First-principles data

According to r2SCAN+rVV10, the reaction [C6H5N]H* + Al(iBu)3 → [C6H5N]Al(iBu)2* + isobutane (Al(iBu)3 = triisobutylaluminium) at a full inhibitor layer of aniline (bound by aniline → C6H6N* + ½ H2; 5.4 per nm²), less one molecule per cell, on bare Cu(111) (1.48 nm² cell) (remark: not checked against measurements; a lower path may exist; from a constrained structure, not a true saddle) has a transition-state energy (relative to the separated reactants) of 2.43 eV and an activation barrier (from the adsorbed state) of 3.09 eV.
According to ωB97M-V//r2SCAN+rVV10, the reaction O-H* + HfCp(OMe)3 → O-Hf(C5H5)(OMe)2* + MeOH (HfCp(OMe)3 = (cyclopentadienyl)trimethoxohafnium) at a full inhibitor layer of (dimethylamino)trimethylsilane (bound by SiMe3(NMe2) + H* → SiC3H9* + C2H7N; 2.5 per nm²) on amorphous HfO2 with 6.7 OH per nm² (1.19 nm² cell) (remark: not checked against measurements; one patch of a glass that a learned potential made) has a transition-state energy (relative to the separated reactants) of -0.03 eV, an activation barrier (from the adsorbed state) of 0.99 eV, a shift of the transition-state energy by the inhibitor (inhibited less uninhibited surface, each at its best site) of 2.02 eV, a reaction energy (from the separated reactants to the adsorbed products) of -0.39 eV and a reaction energy (from the separated reactants to the separated products) of -0.22 eV.
According to r2SCAN+rVV10, the reaction [C11H26NSi]* + HfCp(NMe2)3 → NMe2* + [C11H26NSi]Hf(C5H5)(NMe2)2* (HfCp(NMe2)3 = (cyclopentadienyl)tris(dimethylamido)hafnium) at a full inhibitor layer of (dimethylamino)dimethyl(octyl)silane (bound by SiMe2(nOct)(NMe2) → SiC11H26N* + CH3*; 1.3 per nm²) on clean tungsten (110) surface (cell footprint 1.48 nm²) (remark: not checked against measurements; from a constrained structure, not a true saddle) has a transition-state energy (relative to the separated reactants) of 3.55 eV and an activation barrier (from the adsorbed state) of 4.50 eV.
At the r2SCAN+rVV10 level, the reaction Hf(NMe2)4 → C8H23HfN4* + H* (by C-H scission; Hf(NMe2)4 = tetrakis(dimethylamido)hafnium) at a full inhibitor layer of phenol (bound by phenol → C6H5O* + ½ H2; 2.5 per nm²), less one molecule per cell, on clean ruthenium (0001) surface (cell footprint 1.57 nm²) (remark: not checked against measurements; an unconfirmed saddle) shows a transition-state energy (relative to the separated reactants) of -0.54 eV, an activation barrier (from the adsorbed state) of 0.59 eV and a shift of the transition-state energy by the inhibitor (inhibited less uninhibited surface, each at its best site) of 3.03 eV.
According to rev-vdW-DF2//r2SCAN+rVV10, the reaction [C6H6N]* + InMe3 → Me* + [C6H6N]InMe2* (InMe3 = trimethylindium) at a full inhibitor layer of aniline (bound by aniline → C6H6N* + ½ H2; 4.5 per nm²), less one molecule per cell, on clean (100) surface of TiN (cell footprint 1.78 nm²) (remark: not checked against measurements) has a transition-state energy (relative to the separated reactants) of 0.41 eV, an activation barrier (from the adsorbed state) of 1.22 eV and a reaction energy (from the separated reactants to the adsorbed products) of -0.28 eV.
According to ωB97M-V//r2SCAN+rVV10, the reaction O-H* + AlH3(NMe3) → O-AlH2(NMe3)* + H2 (AlH3(NMe3) = trihydrido(trimethylamine)aluminium) at a full inhibitor layer of (dimethylamino)trimethylsilane (bound by SiMe3(NMe2) + H* → SiC3H9* + C2H7N; 2.8 per nm²), less one molecule per cell, on amorphous SiO2 with 4.1 OH/nm² (cell footprint 1.45 nm²) (remark: not checked against measurements; one patch of a glass that a learned potential made; the slab has a lower form) has a transition-state energy (relative to the separated reactants) of 0.23 eV, an activation barrier (from the adsorbed state) of 0.90 eV, a shift of the transition-state energy by the inhibitor (inhibited less uninhibited surface, each at its best site) of 0.81 eV, a reaction energy (from the separated reactants to the adsorbed products) of -1.68 eV and a reaction energy (from the separated reactants to the separated products) of -1.82 eV.